Within GGA-PBEsol, diffusion of interstitial lithium in diamond cubic silicon (path: the lowest for long-range travel, charge +1) (remark: the same calculation in r2SCAN missed its lab check) is found to have a ΔP_min, lowest principal value of the transition-state elastic dipole tensor less the orientational average of the ground-state one (P > 0 for expansion) of -0.6 eV, a middle principal value of the elastic dipole difference between the transition state and the orientational average of the ground state, positive for expansion of 2.7 eV and a largest principal value of the saddle-point elastic dipole tensor relative to the orientationally averaged ground-state dipole tensor (positive for lattice expansion) of 2.7 eV. Within GGA-PBEsol, diffusion of interstitial silver in β-silicon carbide (path: the lowest for long-range travel, charge +1) (remark: a rival form or path lies close; not checked against measurements) is found to have a ΔP_min, lowest principal value of the transition-state elastic dipole tensor less the orientational average of the ground-state one (P > 0 for expansion) of -12.1 eV, a middle principal value of the elastic dipole difference between the transition state and the orientational average of the ground state, positive for expansion of -5.3 eV and a largest principal value of the saddle-point elastic dipole tensor relative to the orientationally averaged ground-state dipole tensor (positive for lattice expansion) of 19.0 eV. Zn migration by the vacancy mechanism in wurtzite AlN (P63mc) (path: the lowest for long-range travel within one plane, on Al's site, paired with a vacancy of Al, charge -4) was studied in r²SCAN (remark: the pair may not be bound; a rival form or path lies close; not checked against measurements), where its ΔP_min, lowest principal value of the transition-state elastic dipole tensor less the orientational average of the ground-state one (P > 0 for expansion) equals -12.2 eV, its middle principal value of the elastic dipole difference between the transition state and the orientational average of the ground state, positive for expansion equals -0.3 eV and its largest principal value of the saddle-point elastic dipole tensor relative to the orientationally averaged ground-state dipole tensor (positive for lattice expansion) equals 4.7 eV. Migration of the F_O–V_O pair in cubic yttria (Ia3̄) (path: the lowest for long-range travel, charge +1) was studied in r²SCAN (remark: a rival form or path lies close; not checked against measurements), where its ΔP_min, lowest principal value of the transition-state elastic dipole tensor less the orientational average of the ground-state one (P > 0 for expansion) equals -6.0 eV, its middle principal value of the elastic dipole difference between the transition state and the orientational average of the ground state, positive for expansion equals 0.5 eV and its largest principal value of the saddle-point elastic dipole tensor relative to the orientationally averaged ground-state dipole tensor (positive for lattice expansion) equals 4.6 eV.